DFT results

PET-OMAD-S+D3(BJ) (machine-learned potential) predicts that the (11-20) surface plane of trigonal CaMg₂PBi (P3m1) (film 6.7 angstroms in thickness) has an E_surf of 1.0 J m⁻². PET-OMat-S (machine-learned potential) gives the (11-20) surface of NiB4 (R-3m) (10.1 Å film) an E_surf of 2.0 J m⁻². HISS predicts that the (010) surface of Ti3C2O (C2/m) (13.6 Å film) (remark: doubtful: it includes the strain energy of another functional's geometry) has an E_surf of 2.7 J m⁻². DFT (PBEsol) gives the (10-10) surface plane of trigonal InAg₃Mg₂ (P-3m1) (film 4.1 angstroms in thickness) an E_surf of 1.0 J m⁻².